Simulation summary

1. pre-reactive complex for the silylation reaction Ta(CH3)3Cl2 + Si2H6 → Ta(SiH3)(CH3)3Cl + SiH3Cl in the gas phase, 2S+1 = 1: ωB97X-D3(BJ) Ta–Cl distance (bond broken in the reaction) 2.33 Å, MBO of the Ta–Cl bond that breaks in the reaction 1.11, Si···Si separation for the bond broken by the reaction 2.33 Å, Mayer bond order of the Si-Si bond cleaved in the reaction 0.94, r(Ta–Si) for the bond made in the reaction 4.36 Å, tantalum-silicon bond order from Mayer analysis for the bond that the reaction forms 0.03
2. vapor-phase conversion of TaCl5 and SiH2Cl2 into TaHCl4 and SiHCl3 by exchange of ligands: ωB97X-D3(BJ) bond length r(Ta–Cl) (reactant 1, reacting bond) 2.27 Å, BO_Mayer(Ta–Cl) of the reacting bond in reactant 1 1.22, Hirshfeld atomic charge on tantalum in reactant 1 0.61 e, reacting Si-H bond distance in reactant 2 1.47 Å, Mayer bond order of the reacting Si-H bond in the second reactant 0.94, silicon partial charge in reactant 2 (Hirshfeld scheme) 0.35 e
3. the product complex of the gas-phase ligand exchange TaCl5 + Zn(C2H5)2 → Ta(C2H5)Cl4 + Zn(C2H5)Cl, singlet: ωB97X-D3(BJ) Ta–Cl distance (bond broken in the reaction) 2.49 Å, MBO of the Ta–Cl bond that breaks in the reaction 0.69, Zn–C distance (bond broken in the reaction) 4.44 Å, MBO of the Zn–C bond that breaks in the reaction 0.00, r(Ta–C) for the bond made in the reaction 2.13 Å, tantalum-carbon bond order from Mayer analysis for the bond that the reaction forms 1.10
4. the transition state of the gas-phase protolysis TaCl5 + N2H4 → Ta(NH2NH)Cl4 + HCl, singlet path, step 2 of 2: ωB97X-D3(BJ) Ta–Cl distance (bond broken in the reaction) 4.31 Å, MBO of the Ta–Cl bond that breaks in the reaction 0.04, H–N distance (bond broken in the reaction) 1.18 Å, MBO of the H–N bond that breaks in the reaction 0.57, r(Ta–N) for the bond made in the reaction 2.13 Å, tantalum-nitrogen bond order from Mayer analysis for the bond that the reaction forms 1.23
5. the gas-phase silylation TaCl5 + SiH2Cl2 → Ta(SiHCl2)Cl4 + HCl: ωB97X-D3(BJ) bond length r(Ta–Cl) (reactant 1, reacting bond) 2.27 Å, BO_Mayer(Ta–Cl) of the reacting bond in reactant 1 1.22, Hirshfeld atomic charge on tantalum in reactant 1 0.61 e, reacting H-Si bond distance in reactant 2 1.47 Å, Mayer bond order of the reacting H-Si bond in the second reactant 0.94
6. homogeneous gas-phase protolytic reaction between TaCl5 and H2O2 producing Ta(OOH)Cl4 and HCl: ωB97X-D3(BJ) bond length r(Ta–Cl) (reactant 1, reacting bond) 2.27 Å, BO_Mayer(Ta–Cl) of the reacting bond in reactant 1 1.22, Hirshfeld atomic charge on tantalum in reactant 1 0.61 e, reacting H-O bond distance in reactant 2 0.97 Å, Mayer bond order of the reacting H-O bond in the second reactant 0.98